DFT results

Calculations on WOCl4 adsorbed on a full inhibitor layer of (dimethylamino)trimethylsilane (bound by SiMe3(NMe2) → SiC5H14N* + ½ H2; 2.0 per nm²) on pristine W(110) (1.48 nm² supercell) with r²SCAN+rVV10 yield a d(O_ads–W_surf), shortest of 2.06 Å, a shortest W(molecule)–W(surface) distance of 2.82 Å, a z-position of the precursor W relative to the top heavy atom of the undisturbed layer of -2.0 Å and an adsorbate net charge from Bader analysis of -1.93 e.